Calculated properties

[r²SCAN+rVV10] Ag2Zn(SCN)4 [C2/c]: formation energy per atom = 0.1 eV/atom
[r²SCAN+rVV10] Sc2Al3 [Fdd2, #43]: formation energy per atom = -0.5 eV/atom
[optB86b-vdW] ScSI [Pmmn, #59]: formation energy per atom = -1.7 eV/atom
[r²SCANh] Ca7Pd8ScTe8O48 [P1]: formation energy per atom = -1.5 eV/atom
[HSE06+D3] BaCdOTe [P4/nmm]: formation energy per atom = -1.4 eV/atom
[r²SCAN+rVV10] DyCoSn [Pnma, #62]: formation energy per atom = -0.5 eV/atom
[r²SCAN+rVV10] Pb3FeSn12Te16 [R3m, #160]: formation energy per atom = -0.3 eV/atom
[r2SCAN meta-GGA] MgHf15Ge16 [Cm, #8]: formation energy per atom = -0.6 eV/atom